According to DFT (PBEsol), ordered W0.8Mo0.2 (space group C2/m, monoclinic) has a unit-cell parameter a of 12.98 Å, a b-axis length of 4.459 Å, a unit cell dimension c of 2.723 Å, a calculated density of 17.70 g/cm³, an avg. NN distance rNN of 2.723 Å and a cell angle beta (conventional cell) of 98.07 deg.

According to r2SCAN meta-GGA, P substituting for Se in Cd4Se2STe (space group Pmm2) (12.5% P) has a unit-cell parameter a of 4.329 Å, a b-axis length of 8.745 Å, a unit cell dimension c of 6.161 Å, an average distance from the dopant site to its 4 nearest neighbors of 2.502 Å and a relative change in mean atomic volume of -0.901 %.